First-principles data

Formula  Symmetry  Functional  Formation energy from the elements [eV atom⁻¹]
Li₄SbF₇  F4̄3m  r²SCAN  -2.86
CsPdF₃  Pm3̄m  HSE06  -2.03
CsK₂Bi  F4̄3m  r2SCAN+rVV10  -0.46
AgSrBiTe₃  Cmcm  r2SCAN+rVV10  -0.78
ScTiO₂(AsO₄)  Pna2₁  r²SCAN  -2.66
Rb₂TlLuBr₆  Fm3̄m  r2SCAN+rVV10  -1.78
TlPO₃  Pnma  r2SCAN+rVV10  -2.00
Mn3Cr2F12  R-3  r2SCAN+U  -2.93